First-principles data

revPBE predicts that a nanosheet of MoSSe (remark: doubtful) has an ionization potential (IP) of 5.15 eV.

GGA-PBEsol gives a nanosheet of GeSb2Te4 (remark: doubtful) an ionization potential (IP) of 4.51 eV.

HSE06@PBE predicts that a sheet of In4TeSeS2 (+2% uniaxial strain in its plane, at right angles to a shortest lattice vector, other dimensions held) (remark: doubtful) has an ionization potential (IP) of 6.33 eV.

rSCAN predicts that a nanosheet of Bi2Sb4Te9 (in-plane strain: -1%, biaxial) has an ionization potential (IP) of 5.27 eV.

DFT-LDA gives a nanosheet of SnTe an ionization potential (IP) of 4.09 eV.

PBEsol+D3 predicts that a nanosheet of CuI has an ionization potential (IP) of 4.48 eV.

GGA-PBE predicts that a sheet of VTe2 has an ionization potential (IP) of 5.10 eV.

HSE06@PBE predicts that a sheet of GeSn3O4 has an ionization potential (IP) of 5.96 eV.

PW91 predicts that a nanosheet of Zr3Cl4F2 has an ionization potential (IP) of 4.10 eV.

DFT-LDA predicts that a nanosheet of SnSe2 has an ionization potential (IP) of 6.10 eV.

r2SCAN+rVV10 predicts that a nanosheet of BiSb3Se2Te4 has an ionization potential (IP) of 5.13 eV.

GGA-PBE predicts that a nanosheet of GeBrI (in-plane strain: +0.5%, biaxial) (remark: doubtful) has an ionization potential (IP) of 6.31 eV.

PBE+SOC predicts that a nanosheet of ordered GaSe0.5S0.5 (in-plane strain: +3%, biaxial) has an ionization potential (IP) of 5.87 eV.

GGA-PBEsol gives a nanosheet of RuNiCl6 an ionization potential (IP) of 6.28 eV.

r²SCAN predicts that a nanosheet of BiSbS3 has an ionization potential (IP) of 6.11 eV.

r²SCAN gives a nanosheet of GaSe (in-plane strain: -2%, biaxial) an ionization potential (IP) of 6.15 eV.